| Crystal | Symmetry | Case | Method | Remark | Electron effective mass m* [m_e] | observed |
|---|---|---|---|---|---|---|
| cubic perovskite O3PbSn | Pm-3m | at 3 GPa | DFT (PBE) | - | 0.25 | - |
| orthorhombic AlN4Sc2Y | Cccm | - | DFT-LDA | doubtful | 0.22 | - |
| rhombohedral ordered YSc0.5In0.5N2 | R3m | -1.2% biaxial strain in the (0001) plane | DFT (PBE) | - | 0.37 | - |
| SnGe3Si2N8 | Imm2 | +2% biaxial strain in the (001) plane, other dimensions held | DFT (PBEsol) | - | 0.21 | - |
| β-Li2O4S | P21/c | - | DFT (PBEsol) | - | 0.64 | - |
| rhombohedral ordered Mg0.2Zn0.8S0.8Se0.2 | R3m | +1.5% uniaxial strain along [1-100] | DFT-LDA | - | 0.17 | - |
| monoclinic MgO3Si | C2/m | +2% biaxial strain in the (001) plane, other dimensions held | DFT (PBEsol) | - | 0.37 | - |
| orthorhombic MgO5Sn2 | Cmcm | -1% uniaxial strain along [010] | DFT (PBE) | - | 0.27 | - |
| trigonal ordered Cd0.5Mg0.5S0.5Se0.5 | P3m1 | - | DFT (PBE) | - | 0.15 | - |
| CaC2-type BaO2 | - | +1.8% shear strain between [001] and [100] | PBEsol+D3(BJ) | - | 0.56 | - |
| HgMg3S4 | P3m1 | - | DFT-LDA | - | 0.18 | - |
| orthorhombic O2Si | Imma | +0.8% biaxial strain in the (100) plane | revPBE+D3(BJ) | - | 0.61 | O2Si (amorphous): electron mass = 0.5 m_e (film, tunnelling effective mass, thermally grown thin oxide, Fowler-Nordheim tunnelling) |